When trigonal CdZn2S2Se [P3m1] ((0001) biaxial strain, ε = -1.2%) is calculated with HSE06@PBE, the calculated minimum direct band gap is 1.575 eV.